First-principles data

Compound; System; Functional; Remark; ΔE_diss(0 K) [eV]
gas-phase dissociation SnH2(iPr) → SnH(iPr) + H; -; ωB97M-V//ωB97X-D3(BJ); not checked against measurements; 2.04
gas-phase dissociation Mo(NtBu)2Br2 → Mo(NtBu)2Br + Br; -; B2GP-PLYP-D3(BJ)//ωB97X-D3(BJ); "not checked against measurements; spin-contaminated"; 4.06
gas-phase dissociation Te(iPr) → Te + iPr; -; r2SCAN-D4//ωB97X-D3(BJ); "not checked against measurements; a structure keeps a stray imaginary mode"; 1.91
I atom loss from gaseous ScI2(OH) to form ScI(OH); -; ωB97M-V//ωB97X-D3(BJ); not checked against measurements; 3.62
gas-phase dissociation Zr(CF3)(OMe)3 → Zr(CF3)(OMe)2 + OCH3; -; ωB97M-V//ωB97X-D3(BJ); not checked against measurements; 4.87
H atom loss from gaseous AlH2F to form AlHF; -; r2SCAN-D4//ωB97X-D3(BJ); not checked against measurements; 3.40
gas-phase dissociation HfCp2(OH)2 → HfCp2(OH) + OH; -; PBE0-D3(BJ)//ωB97X-D3(BJ); not checked against measurements; 4.66
the gas-phase dissociation TeHF → TeF + H; -; ωB97M-V//ωB97X-D3(BJ); not checked against measurements; 2.59
O atom loss from gaseous Rh(O)H to form RhH; -; PBE0-D3(BJ)//ωB97X-D3(BJ); not checked against measurements; 3.61
Cl atom loss from gaseous GeCl3(OH) to form GeCl2(OH); -; r2SCAN-D4//ωB97X-D3(BJ); not checked against measurements; 3.78
gas-phase dissociation SnCl2(PMe3) → SnCl2 + PMe3; -; B2GP-PLYP-D3(BJ)//ωB97X-D3(BJ); not checked against measurements; 1.20
the gas-phase dissociation TiCpF3 → TiCpF2 + F; -; r2SCAN-D4//ωB97X-D3(BJ); not checked against measurements; 5.62
the gas-phase dissociation W(CF3)F5 → W(CF3)F4 + F; -; B2GP-PLYP-D3(BJ)//ωB97X-D3(BJ); not checked against measurements; 4.41
gas-phase dissociation Mo(CO)5(PMe3) → Mo(CO)5 + PMe3; -; PBE0-D3(BJ)//ωB97X-D3(BJ); not checked against measurements; 2.07
gas-phase dissociation NbO(OMe)2 → Nb(OMe)2 + O; -; PBE0-D3(BJ)//ωB97X-D3(BJ); not checked against measurements; 6.97
gas-phase dissociation 1,2,4,5-C6H2F4 → C6HF4 (SMILES Fc1[c]c(F)c(F)cc1F) + H; parent molecule: 1,2,4,5-tetrafluorobenzene; B2GP-PLYP-D3(BJ)//ωB97X-D3(BJ); not checked against measurements; 5.04